First-principles data

Within DFT (PBEsol), interstitial Zn diffusion in sinoite (Si2N2O) (path: the lowest for long-range travel along one line, charge +2) (remark: not checked against measurements) is found to have a lowest eigenvalue of the saddle-point elastic dipole tensor relative to the orientation-averaged ground state (positive for lattice expansion) of 5.0 eV, a middle eigenvalue of ΔP = P_saddle − ⟨P_ground state⟩, with ⟨ ⟩ the average over orientations (positive for lattice expansion) of 8.6 eV and a largest principal value of the saddle-point elastic dipole tensor relative to the orientationally averaged ground-state dipole tensor (positive for lattice expansion) of 15.0 eV.
outward diffusion of F at the Ru/Si-terminated CsCl-type RuSi(110) surface (1.4 F atoms/nm², from its most stable site 2.15 to 4.3 Å deep to that up to 2.15 Å deep) was studied in rev-vdW-DF2 (remark: not checked against measurements; the shallow and deep sites lie at nearly one depth; rough, as the saddle is mainly a motion of other atoms), where its zero-point energy correction to the barrier equals -0.02 eV and its rate prefactor ν at 300 °C equals 6.1e+12 s⁻¹.